DFT results

- single Mo adatom on W(110) with Sn in a quarter of its top layer: r2SCAN+rVV10 (remark: the added element's arrangement is assumed) distance to the nearest W atom (at its lowest site) 2.47 Å, height above the clean surface's outermost atom (at its lowest site) 1.23 Å, Bader charge (at its lowest site) -0.08 e, magnitude of its Hirshfeld spin moment (at its lowest site) 0.00 μB